Computed values

Rb$_{2}$Sc$_{2}$Se$_{6}$U (C2/m, #12) / r2SCAN+rVV10 / electron effective mass for density of states calculations 10 m0 / N$_{C}$ (300 K) 8.2e+20 cm⁻³ / energy separation to the next conduction band of the same spin 0.13 eV / effective mass of a hole (m*$_{h}$) 6.0 m0 / m$_{dh}$* 5.1 m0 / N$_{V}$ (300 K) 2.9e+20 cm⁻³
colusite Cu$_{13}$S$_{16}$Sb$_{3}$Ti / r²SCAN / electron effective mass for density of states calculations 0.077 m0 / N$_{C}$ (300 K) 5.4e+17 cm⁻³ / energy distance from the lowest conduction band to the next 0.23 eV / effective mass of a hole (m*$_{h}$) 0.83 m0 / m$_{dh}$* 4.0 m0 / N$_{V}$ (300 K) 2e+20 cm⁻³
Ba3CaP2Cl2 (Cm) / r2SCAN+rVV10 / electron effective mass for density of states calculations 0.98 m0 / N$_{C}$ (300 K) 2.4e+19 cm⁻³ / energy distance from the lowest conduction band to the next 0.57 eV / effective mass of a hole (m*$_{h}$) 6.2 m0 / m$_{dh}$* 14 m0 / N$_{V}$ (300 K) 1.3e+21 cm⁻³
LiPr2OsO6 (P21/c) / r²SCAN / electron effective mass for density of states calculations 3.4 m0 / N$_{C}$ (300 K) 1.6e+20 cm⁻³ / energy separation to the next conduction band of the same spin 0.11 eV / effective mass of a hole (m*$_{h}$) 2.9 m0 / m$_{dh}$* 3.4 m0 / N$_{V}$ (300 K) 1.6e+20 cm⁻³
AcBS$_{3}$ (Pna2$_{1}$, #33) / r²SCAN / electron effective mass for density of states calculations 6.4 m0 / N$_{C}$ (300 K) 4.1e+20 cm⁻³ / energy distance from the lowest conduction band to the next 0.00 eV / effective mass of a hole (m*$_{h}$) 3.8 m0 / m$_{dh}$* 8.0 m0 / N$_{V}$ (300 K) 5.6e+20 cm⁻³
C$_{7}$H$_{6}$O$_{2}$S$_{5}$ (P2$_{1}$, #4) / r2SCAN+rVV10 / electron effective mass for density of states calculations 11 m0 / N$_{C}$ (300 K) 9.4e+20 cm⁻³ / energy distance from the lowest conduction band to the next 0.00 eV / effective mass of a hole (m*$_{h}$) 8.5 m0 / m$_{dh}$* 11 m0 / N$_{V}$ (300 K) 9.7e+20 cm⁻³
BaCm2F8 (C2/m) / r²SCAN / electron effective mass for density of states calculations 46 m0 / N$_{C}$ (300 K) 7.8e+21 cm⁻³ / energy separation to the next conduction band of the same spin 0.00 eV / effective mass of a hole (m*$_{h}$) 29 m0 / m$_{dh}$* 19 m0 / N$_{V}$ (300 K) 2e+21 cm⁻³
F$_{5}$VZn (C2/c, #15) / r2SCAN+U / electron effective mass for density of states calculations 27 m0 / N$_{C}$ (300 K) 3.5e+21 cm⁻³ / energy separation to the next conduction band of the same spin 1.15 eV / m$_{dh}$* 42 m0 / N$_{V}$ (300 K) 6.8e+21 cm⁻³ / splitting between the top valence band and the next same-spin band 0.16 eV
Bi2MgMnSe4Br2 (C2/m) / r2SCAN+rVV10 / electron effective mass for density of states calculations 0.52 m0 / N$_{C}$ (300 K) 9.5e+18 cm⁻³ / energy separation to the next conduction band of the same spin 0.41 eV / effective mass of a hole (m*$_{h}$) 0.73 m0 / m$_{dh}$* 2.4 m0 / N$_{V}$ (300 K) 9.5e+19 cm⁻³
O$_{6}$Pm$_{2}$RhSc (P2$_{1}$/c, #14) / r²SCAN / electron effective mass for density of states calculations 2.4 m0 / N$_{C}$ (300 K) 9.2e+19 cm⁻³ / energy distance from the lowest conduction band to the next 0.00 eV / effective mass of a hole (m*$_{h}$) 3.7 m0 / m$_{dh}$* 4.7 m0 / N$_{V}$ (300 K) 2.5e+20 cm⁻³
Dy$_{2}$F$_{2}$OSe (P6$_{3}$/m, #176) / r²SCAN / electron effective mass for density of states calculations 3.5 m0 / N$_{C}$ (300 K) 1.7e+20 cm⁻³ / energy distance from the lowest conduction band to the next 0.00 eV / effective mass of a hole (m*$_{h}$) 1.3 m0 / m$_{dh}$* 5.0 m0 / N$_{V}$ (300 K) 2.8e+20 cm⁻³
C$_{12}$H$_{20}$N$_{2}$O$_{2}$S (P2$_{1}$, #4) / r2SCAN+rVV10 / electron effective mass for density of states calculations 6.2 m0 / N$_{C}$ (300 K) 3.8e+20 cm⁻³ / energy distance from the lowest conduction band to the next 0.00 eV / effective mass of a hole (m*$_{h}$) 9.0 m0 / m$_{dh}$* 10 m0 / N$_{V}$ (300 K) 8e+20 cm⁻³
FePd$_{3}$S$_{6}$Tl$_{2}$ (P-3m1, #164) / r²SCAN / electron effective mass for density of states calculations 2.3 m0 / N$_{C}$ (300 K) 8.9e+19 cm⁻³ / energy separation to the next conduction band of the same spin 0.03 eV / effective mass of a hole (m*$_{h}$) 4.5 m0 / m$_{dh}$* 6.3 m0 / N$_{V}$ (300 K) 3.9e+20 cm⁻³
F$_{5}$SiTl (Imm2, #44) / r²SCAN / electron effective mass for density of states calculations 1.2 m0 / N$_{C}$ (300 K) 3.3e+19 cm⁻³ / energy distance from the lowest conduction band to the next 1.44 eV / effective mass of a hole (m*$_{h}$) 2.4 m0 / m$_{dh}$* 5.3 m0 / N$_{V}$ (300 K) 3e+20 cm⁻³
C6H12PN3 (R3m) / r2SCAN+rVV10 / electron effective mass for density of states calculations 1.8 m0 / N$_{C}$ (300 K) 6.2e+19 cm⁻³ / energy distance from the lowest conduction band to the next 0.60 eV / effective mass of a hole (m*$_{h}$) 2.5 m0 / m$_{dh}$* 10 m0 / N$_{V}$ (300 K) 8e+20 cm⁻³
PdIrVO6 (P-31c) / r²SCAN / electron effective mass for density of states calculations 2.2 m0 / N$_{C}$ (300 K) 7.9e+19 cm⁻³ / energy distance from the lowest conduction band to the next 0.43 eV / effective mass of a hole (m*$_{h}$) 1.9 m0 / m$_{dh}$* 13 m0 / N$_{V}$ (300 K) 1.2e+21 cm⁻³
Na2AgCeBr6 (C2) / r2SCAN+U / electron effective mass for density of states calculations 28 m0 / N$_{C}$ (300 K) 3.7e+21 cm⁻³ / energy separation to the next conduction band of the same spin 0.01 eV / energy of the opposite-spin conduction band minimum above the CBM 0.86 eV / m$_{dh}$* 25 m0 / N$_{V}$ (300 K) 3.1e+21 cm⁻³
BaInLaS$_{4}$ (P2$_{1}$/m, #11) / r2SCAN+rVV10 / electron effective mass for density of states calculations 0.59 m0 / N$_{C}$ (300 K) 1.1e+19 cm⁻³ / energy distance from the lowest conduction band to the next 0.98 eV / effective mass of a hole (m*$_{h}$) 0.79 m0 / m$_{dh}$* 1.6 m0 / N$_{V}$ (300 K) 5.1e+19 cm⁻³
C$_{9}$H$_{11}$NO$_{4}$S (P2$_{1}$, #4) / r2SCAN+rVV10 / electron effective mass for density of states calculations 6.2 m0 / N$_{C}$ (300 K) 3.9e+20 cm⁻³ / energy distance from the lowest conduction band to the next 0.00 eV / effective mass of a hole (m*$_{h}$) 7.9 m0 / m$_{dh}$* 13 m0 / N$_{V}$ (300 K) 1.1e+21 cm⁻³
Cr$_{2}$Li$_{3}$NpS$_{6}$ (C2/m, #12) / r²SCAN / electron effective mass for density of states calculations 3.0 m0 / N$_{C}$ (300 K) 1.3e+20 cm⁻³ / energy separation to the next conduction band of the same spin 0.00 eV / effective mass of a hole (m*$_{h}$) 4.0 m0 / m$_{dh}$* 5.4 m0 / N$_{V}$ (300 K) 3.1e+20 cm⁻³
AuCdO$_{2}$ (P-1, #2) / r²SCAN / electron effective mass for density of states calculations 0.79 m0 / N$_{C}$ (300 K) 1.8e+19 cm⁻³ / energy distance from the lowest conduction band to the next 1.77 eV / effective mass of a hole (m*$_{h}$) 1.5 m0 / m$_{dh}$* 1.7 m0 / N$_{V}$ (300 K) 5.6e+19 cm⁻³
Li$_{6}$NpO$_{6}$ (R-3m, #166) / r²SCAN / electron effective mass for density of states calculations 49 m0 / N$_{C}$ (300 K) 8.5e+21 cm⁻³ / energy separation to the next conduction band of the same spin 0.00 eV / m$_{dh}$* 39 m0 / N$_{V}$ (300 K) 6.1e+21 cm⁻³ / splitting between the top valence band and the next same-spin band 0.73 eV
NaOsH2Cl8 (C2/m) / r2SCAN+rVV10 / electron effective mass for density of states calculations 5.7 m0 / N$_{C}$ (300 K) 3.4e+20 cm⁻³ / energy separation to the next conduction band of the same spin 0.10 eV / effective mass of a hole (m*$_{h}$) 1.9 m0 / m$_{dh}$* 3.0 m0 / N$_{V}$ (300 K) 1.3e+20 cm⁻³
CrS$_{6}$Tl$_{3}$Y$_{2}$ (C2/m, #12) / r²SCAN / electron effective mass for density of states calculations 2.4 m0 / N$_{C}$ (300 K) 9.5e+19 cm⁻³ / energy separation to the next conduction band of the same spin 0.12 eV / effective mass of a hole (m*$_{h}$) 0.41 m0 / m$_{dh}$* 0.47 m0 / N$_{V}$ (300 K) 8.2e+18 cm⁻³